Formula	System	Functional	Remark	Result
an isolated pair of neutral Cd and Tl atoms	lowest electronic state found, relative to the separate atoms	scalar-relativistic MP2	not checked against measurements; lacks spin-orbit coupling, which matters here	interaction energy (1.2 Å apart) 143.4 eV; interaction energy (1.3 Å apart) 93.57 eV; interaction energy (1.4 Å apart) 61.18 eV; interaction energy (1.5 Å apart) 40.20 eV; interaction energy (1.6 Å apart) 26.33 eV; interaction energy (1.8 Å apart) 11.24 eV
an isolated pair of neutral Sr and Ta atoms	lowest electronic state found, relative to the separate atoms	scalar-relativistic Hartree-Fock	not checked against measurements	interaction energy (0.35 Å apart) 9398.2 eV; interaction energy (0.4 Å apart) 6445.1 eV; interaction energy (0.45 Å apart) 4547.8 eV; interaction energy (0.5 Å apart) 3243.0 eV; interaction energy (0.6 Å apart) 1696.0 eV; interaction energy (0.7 Å apart) 962.2 eV
isolated neutral Li–Bi atom pair	zero of energy at infinitely separated atoms, lowest electronic state obtained	scalar-relativistic CCSD(T)	not checked against measurements; lacks spin-orbit coupling, which matters here	interaction energy (1.3 Å apart) 13.54 eV; interaction energy (1.4 Å apart) 9.495 eV; interaction energy (1.5 Å apart) 6.731 eV; interaction energy (1.6 Å apart) 4.819 eV; interaction energy (1.8 Å apart) 1.976 eV; interaction energy (2 Å apart) 0.333 eV
an isolated pair of neutral Al and Cu atoms	lowest electronic state found, relative to the separate atoms	scalar-relativistic PBE0	not checked against measurements	interaction energy (1.1 Å apart) 33.81 eV; interaction energy (1.2 Å apart) 21.45 eV; interaction energy (1.3 Å apart) 13.70 eV; interaction energy (1.4 Å apart) 8.647 eV; interaction energy (1.5 Å apart) 5.092 eV; interaction energy (1.6 Å apart) 2.620 eV
isolated neutral As–Sr atom pair	zero of energy at infinitely separated atoms, lowest electronic state obtained	scalar-relativistic MP2	not checked against measurements	interaction energy (1.5 Å apart) 22.32 eV; interaction energy (1.6 Å apart) 15.31 eV; interaction energy (1.8 Å apart) 7.177 eV; interaction energy (2 Å apart) 2.856 eV; interaction energy (2.2 Å apart) 0.877 eV; interaction energy (2.4 Å apart) -0.042 eV
isolated neutral Co–Ni atom pair	zero of energy at infinitely separated atoms, lowest electronic state obtained	scalar-relativistic PBE0	not checked against measurements	interaction energy (1.2 Å apart) 24.60 eV; interaction energy (1.3 Å apart) 14.60 eV; interaction energy (1.4 Å apart) 8.220 eV; interaction energy (1.5 Å apart) 4.394 eV; interaction energy (1.6 Å apart) 2.136 eV; interaction energy (1.8 Å apart) -0.261 eV
an isolated pair of neutral Mg and Os atoms	lowest electronic state found, relative to the separate atoms	scalar-relativistic MP2	not checked against measurements; lacks spin-orbit coupling, which matters here	interaction energy (1.6 Å apart) 8.857 eV; interaction energy (1.8 Å apart) 3.701 eV; interaction energy (2 Å apart) 1.188 eV; interaction energy (2.2 Å apart) -0.102 eV; interaction energy (2.4 Å apart) -0.582 eV
isolated neutral Ti–Te atom pair	zero of energy at infinitely separated atoms, lowest electronic state obtained	scalar-relativistic CCSD(T)	not checked against measurements; less sure, as one determinant describes the pair poorly	interaction energy (1.3 Å apart) 51.97 eV; interaction energy (1.4 Å apart) 34.97 eV
isolated neutral Y–Ba atom pair	zero of energy at infinitely separated atoms, lowest electronic state obtained	scalar-relativistic ωB97M-V	not checked against measurements	interaction energy (1.4 Å apart) 64.83 eV; interaction energy (1.5 Å apart) 45.37 eV; interaction energy (1.6 Å apart) 31.86 eV; interaction energy (1.8 Å apart) 15.58 eV; interaction energy (2 Å apart) 7.533 eV; interaction energy (2.2 Å apart) 3.448 eV
isolated neutral Be–Sc atom pair	zero of energy at infinitely separated atoms, lowest electronic state obtained	scalar-relativistic PBE0	not checked against measurements	interaction energy (0.7 Å apart) 95.52 eV; interaction energy (0.8 Å apart) 59.72 eV; interaction energy (0.9 Å apart) 37.08 eV; interaction energy (1 Å apart) 23.28 eV; interaction energy (1.1 Å apart) 15.04 eV; interaction energy (1.2 Å apart) 10.14 eV
an isolated pair of neutral Cu atoms	lowest electronic state found, relative to the separate atoms	scalar-relativistic ωB97M-V	not checked against measurements	interaction energy (2 Å apart) -1.715 eV
isolated neutral S–Zn atom pair	zero of energy at infinitely separated atoms, lowest electronic state obtained	scalar-relativistic CCSD(T)	not checked against measurements	interaction energy (1.8 Å apart) -0.530 eV; interaction energy (2 Å apart) -1.257 eV
isolated neutral H–Ag atom pair	zero of energy at infinitely separated atoms, lowest electronic state obtained	scalar-relativistic LDA	not checked against measurements	interaction energy (0.6 Å apart) 55.98 eV; interaction energy (0.7 Å apart) 30.48 eV; interaction energy (0.8 Å apart) 16.49 eV; interaction energy (0.9 Å apart) 8.418 eV; interaction energy (1 Å apart) 3.600 eV; interaction energy (1.1 Å apart) 0.684 eV
isolated neutral Tc–Os atom pair	zero of energy at infinitely separated atoms, lowest electronic state obtained	scalar-relativistic CCSD(T)	not checked against measurements; lacks spin-orbit coupling, which matters here; less sure, as one determinant describes the pair poorly	interaction energy (1.8 Å apart) -1.048 eV
isolated neutral C–Ga atom pair	zero of energy at infinitely separated atoms, lowest electronic state obtained	scalar-relativistic Hartree-Fock	not checked against measurements	interaction energy (1.5 Å apart) 1.471 eV; interaction energy (1.6 Å apart) -0.220 eV
isolated neutral Br–Pt atom pair	zero of energy at infinitely separated atoms, lowest electronic state obtained	scalar-relativistic ωB97M-V	not checked against measurements	interaction energy (0.35 Å apart) 9319.3 eV; interaction energy (0.4 Å apart) 6411.9 eV; interaction energy (0.45 Å apart) 4523.0 eV; interaction energy (0.5 Å apart) 3219.7 eV; interaction energy (0.6 Å apart) 1694.8 eV; interaction energy (0.7 Å apart) 965.1 eV